Computed values

| Crystal | Symmetry | Theory | Remark | B/G | Longitudinal wave speed c_L [km/s] | Transverse speed of sound [km/s] | Mean sound velocity v_m [km/s] | Debye temperature [K] | Theoretical minimum κ_L [W/(m K)] |
|---|---|---|---|---|---|---|---|---|---|
| Sr3Rh2Cu | R-3c, no. 167 | r²SCAN | metallic, and in good metals electrons carry most of the heat | 2.23 | 3.79 | 2.01 | 2.24 | 223 | 0.48 |